HISS run on monoclinic hafnium oxide (space group P21/c), complex of a C atom occupying an O lattice site and a La atom occupying a Hf lattice site, oxygen site having 4 hafnium neighbours, mean distance 2.20 Å, excess of spin-up over spin-down worth 0 μB at charge -1 and 1 μB at charge -2, charge -1 relaxed to a metastable form (remark: a lower electronic state was found; such values missed their lab check) finished: reorganisation energy λ for q = -1, starting at the q = -2 equilibrium geometry = 0.92 eV, Huang–Rhys factor in charge state -1, starting from the geometry of charge state -2 = 26, effective phonon energy ħΩ in charge state -1, along the -1/-2 configuration coordinate = 28 meV, reorganisation energy λ for q = -2, starting at the q = -1 equilibrium geometry = 0.92 eV, Huang–Rhys factor in charge state -2, starting from the geometry of charge state -1 = 26, effective phonon energy ħΩ in charge state -2, along the -1/-2 configuration coordinate = 28 meV
DFT-HSE06 run on non-crystalline Al2O3 layer over a non-crystalline InGaZnO4 underlayer, Al atom (bonded to 4 O at 1.71 to 1.78 Å; 4.9 Å from the defect's centre; 0.9 Å into the amorphous Al2O3 from the interface) at an O vacancy with added H (charge +3; 2.1 Å into the amorphous InGaZnO4 from the interface) in a stack (remark: one small model of the interface; includes a wider rearrangement of the stack; an unsure alignment; atoms move off their sites; the passivant doesn't stay bonded at the defect) finished: ground-state intrinsic atomic orbital (IAO) charge on the aluminum atom = 1.32 e
HSE06 on r²SCAN geometries run on GaSb (gallium antimonide) (space group F-43m), H interstitial at the Sb-core 30° Shockley partial dislocation, Burgers vector 1/6⟨112⟩, line along ⟨110⟩, glide plane (111), core structure: glide set, with its core atoms paired along the line, one defect per 17.3 Å of line (remark: the same calculation in r2SCAN missed its lab check in Si; includes the potential of a charged line, which depends on the cell; an electronic state is unsure) finished: segregation energy from the bulk (charge state +1) to the dislocation core (charge state -1), Fermi level at mid-gap, sign chosen so that positive means attraction = 0.94 eV, dislocation binding energy of the defect with charge -1, positive if attractive = 1.15 eV
r²SCAN with HSE06 band edges run on InAlP2 (space group P-4m2), Ru atom occupying an Al lattice site finished: highest stable defect charge state = 1 e
DFT-r2SCAN run on a-In-Zn-O (cation ratio In:Zn = 1:1), O atom (bonded to 2 In and 2 Zn; 3.84 Å from the defect) at interstitial H (charge +1; as a hydroxyl; nearest metals Zn at 2.3 Å, Zn at 2.3 Å, Zn at 2.6 Å, In at 2.6 Å and In at 2.8 Å) (remark: not checked against measurements; a learned potential made the glass; without the cell's charged background, about 0.2 eV higher per unit of positive charge; with the core hole its sign may differ) finished: initial-state O 1s core-level shift (CLS) from the mean O binding energy in the defect-free film = -0.12 eV, ΔEB(O 1s, initial state) with respect to the same site in the defect-free cell = -0.03 eV
r²SCAN+rVV10 run on NiCp2 adsorbed on Ir(111), with a quarter layer of O in fcc hollows (2×2), coverage 0.98 per nm², intact (remark: partly dissociated, with a bond stretched by over 18%) finished: largest change in nickel-carbon bond length on adsorption = 1.528 Å
DFT-HSE06 run on AlN (aluminum nitride), complex of a C atom occupying a N lattice site and a Ca atom occupying an Al lattice site, charge -1, spin 1/2, about C3v symmetry, nucleus: Ca with 3 N at 2.19 to 2.20 Å and 1 C at 2.25 Å, part of the defect, 2.25 Å from the atom with the most spin finished: ⁴³Ca quadrupolar coupling constant CQ = -4.00 MHz, EFG asymmetry parameter η = 0.00, spin density integrated over the atom's Voronoi cell = 0.085 electrons, s contribution to the site's PAW-sphere spin magnetisation = 0.026 electrons, atomic p spin population ρp (PAW sphere) = 0.014 electrons, integrated d spin density inside the atomic PAW sphere = 0.050 electrons
harmonic transition-state theory on RPBE//rev-vdW-DF2 run on reaction Ru(Me-amd)2(CO)2* → Ru(Me-amd)2(CO)* + CO* on Ru(0001) precovered with 5.0 O per nm², 1.59 nm² cell, Me-amd: N,N'-dimethylacetamidinate (remark: may be too fast, as any rise to the separated fragments isn't counted) finished: log10 of the probability of reaction per impinging gas molecule at 300 °C, provided the layer does not block it = -19.4
r²SCAN+rVV10 run on Pd atom adsorbed on the surface of a freestanding 1T-SnSe2 monolayer (remark: the adatom has sunk in, nearly as a split interstitial; not checked against measurements) finished: binding energy of the free neutral atom to the sheet (positive if bound) = 3.93 eV
PBEsol ΔSCF on r²SCAN+rVV10 geometries run on bare (111) slab of bixbyite-phase Y2O3, surface Y atom (bonded to 5 O, and to O of the adsorbate; 1.0 Å below the adsorbate-free surface's top heavy atom) beside intact adsorbed MoO2Cl2, θ = 0.52 nm⁻² (remark: its lab check passed, but had no case like this; partly dissociated, with a bond stretched by over 18%; its calibration, in a metal, may not carry over; at best metastable, as a reacted form is lower; less sure for a transition metal in a compound) finished: BE(Y 3d5/2) relative to E_vac of the surface prior to adsorption (single-line experimental calibration) = 161.11 eV
RPBE//r²SCAN+rVV10 run on Ge(001) surface with a 2×1 surface unit cell and H termination, neutral S atom on Ge's site, 1.28 nm² slab cell (remark: r2SCAN+rVV10 missed its lab check) finished: segregation energy from the ninth to the second atomic layer, negative if favourable = -0.38 eV, energy change on moving the atom from the ninth to the fourth layer, between dimer rows = -0.18 eV, E_seg, 9th → 4th layer, under a dimer row (negative if favorable) = 0.11 eV, layer-9-to-layer-6 segregation energy, negative values favour segregation = 0.02 eV, ΔE_seg(9→1), site H lost to the gas phase as ½ H2, negative = favourable = -1.28 eV
r²SCAN+rVV10 run on single Sc atom on free-standing monolayer 1H-WS2 with a V_WS6 vacancy complex (one W and its six S neighbours missing) (remark: this method missed its lab check; the empty opening is metastable) finished: depth of the deepest binding site below the free-atom energy (positive if bound) = 7.66 eV, energy of the transition state for crossing the sheet, with the free atom as zero = -7.44 eV, energy at the most stable site relative to bulk Sc = -3.47 eV, ΔETS for passing through the sheet (ref. bulk Sc) = -3.25 eV, most favorable site energy, adatom on the perfect sheet as reference = -5.79 eV, energy of the penetration transition state referenced to the adatom on the pristine sheet = -5.57 eV
HSE06 (relaxed in HSE06) run on O interstitial in amorphous Ga-Zn-O (Ga:Zn = 1:2), site whose relaxed q = 0 state is a peroxy group, bonds in Å: first O to Ga 1.89 and Zn 1.98, second O to Zn 1.96 and 1.98 (remark: a learned potential made the glass; not checked against measurements, and a related check on crystals missed; one site in one model; includes a lasting rearrangement of the glass; a lower form of another sort isn't counted) finished: (-1/-2) thermodynamic transition level below the conduction band edge = 1.85 eV, (-1/-2) thermodynamic transition level above the valence band edge = 1.10 eV
r²SCAN + T-matrix and Boltzmann transport run on bixbyite In2O3 (space group Ia-3), Mn on In's site, C2-symmetric In site, charge +1, 3 unpaired electrons, no free-carrier scattering, 1e20 defects/cm³ (remark: this method missed its lab check on dopants that give free carriers; the defect's scattering is probably a little low; leaves out scattering by the defect's spin or reorientation) finished: lattice thermal conductivity κL at room temperature for a boundary mean free path of 20 nm = 3.54 W m⁻¹ K⁻¹, lattice thermal conductivity κL at room temperature for a boundary mean free path of 100 nm = 5.87 W m⁻¹ K⁻¹, lattice thermal conductivity κL at room temperature for a boundary mean free path of 1000 nm = 9.92 W m⁻¹ K⁻¹
CCSD(T)//ωB97X-D3(BJ) run on the gas-phase ion-pair formation e⁻ + IrCp(PH3) → IrCp⁻ + PH3⁺ + e⁻ (remark: not checked against measurements) finished: thermodynamic threshold energy at 0 K = 10.96 eV
r²SCAN with HSE06 band edges run on GaAl3P4 (space group P-43m), Cr atom occupying an Al lattice site, atomically ordered alloy (remark: less sure for a partly filled d or f shell; this method missed its lab check) finished: (+1/0) thermodynamic transition level above the valence band edge = 0.77 eV, (+1/0) thermodynamic transition level below the conduction band edge = 1.54 eV, (0/-1) thermodynamic transition level above the valence band edge = 1.56 eV, (0/-1) thermodynamic transition level below the conduction band edge = 0.75 eV
optB88-vdW//rev-vdW-DF2 run on reaction Hf(N(CH3)2)3(NH2)(Cp)* → Hf(N(CH3)2)3(Cp)* + NH2* on Hf/N-terminated HfN(100) (remark: this method puts whole depositions too far uphill) finished: energy of reaction with all species adsorbed separately = 0.64 eV
RPBE on r²SCAN geometries run on NbAl3 (niobium trialuminide) (space group I4/mmm), solute Cu atoms, Δμi ≤ 0 and vacancy E_f ≥ 0 as the only bounds on the rich limits, no limits from other compounds (remark: the same calculation in r2SCAN missed its lab check) finished: equilibrium activation energy for diffusion by the Al vacancy mechanism, relative to its most stable site (Nb-rich limit) = 3.04 eV, activation energy for Al-vacancy-mediated diffusion at equilibrium under Al-rich conditions, referenced to the most stable site = 3.64 eV
HISS run on O interstitial in 4:1:1 (In:Ga:Zn) amorphous In-Ga-Zn oxide, at a site where it rests at charge 0 as a peroxide ion, with O bonded to Ga at 2.00 Å, In at 2.26 Å, Zn at 2.30 Å, and O bonded to Zn at 1.99 Å, Ga at 2.03 Å, In at 2.28 Å, Fermi level at the conduction band minimum, against ½O2 (remark: a learned potential made the glass; not checked against measurements, and a related check on crystals missed; one site in one model; includes a lasting rearrangement of the glass) finished: formation energy of the defect in the 0 charge state = 1.05 eV, formation energy of the defect in the -2 charge state = -2.10 eV
r²SCAN+rVV10 run on Si(111)-(2×2) adatom/rest-atom model + 2.0 HF/nm² (adsorbed on the bare surface), lateral cell area of 1.53 nm² (remark: a rebuilt layer, which a real surface needn't reach) finished: ⟨q_Bader⟩ before modification, surface Si sites taking up 1 added F = 0.13 e, final-state mean Bader charge of surface silicon bonded to 1 added F = 0.93 e, average initial length of the Si–Si back bonds left unbroken by the modification, for surface Si atoms that bond to 1 added F = 2.458 Å, mean Si–Si back-bond length after modification, intact back bonds of surface Si bonded to 1 added F = 2.463 Å
r²SCAN on HSE06 geometries run on C (space group Fd-3m), Ge on C's site next to Mg on C's site, charge +1, spin 1/2, about Cs symmetry finished: total spin-up minus spin-down population of the C atoms = 0.98 electrons, total spin-up minus spin-down population of the Ge atoms = -0.01 electrons, total spin-up minus spin-down population of the Mg atoms = 0.03 electrons
r²SCAN-D4/SMD//B3LYP-D4 with 12 explicit outer waters run on the aqueous equilibrium [NbO(C3H2O4)(OH)(H2O)2] + C3H4O4 ⇌ [NbO(C3H2O4)(C3H3O4)(H2O)2] + H2O, ligand, in any protonation state: malonate (remark: not checked against measurements, and ωB97M-V/SMD's mean absolute error on binding constants is 2.5 log units) finished: logarithmic equilibrium constant log K at 25 °C = -0.7
DFT-r2SCAN run on tin substituted for silicon at the (113) twin boundary in C54-structured TiSi2, minimum-energy site, area per solute 0.72 nm², a < b < c convention finished: shortest Sn-Si distance from the solute = 2.80 Å, shortest Sn-Ti distance from the solute = 2.81 Å, Q_Bader(Sn solute) = -0.10 e, atomic volume of the Sn solute (Voronoi) = 17.3 Å³
r²SCAN ΔSCF on r²SCAN+rVV10 geometries run on pristine GaAs(110), Al atom (bonded to 3 C, and to As of the surface) of intact adsorbed AlMe3, θ = 0.74 nm⁻² (remark: its lab check passed, but had no case like this; its calibration, in a metal, may not carry over) finished: BE(Al 2p3/2) relative to E_vac of the surface prior to adsorption (single-line experimental calibration) = 78.17 eV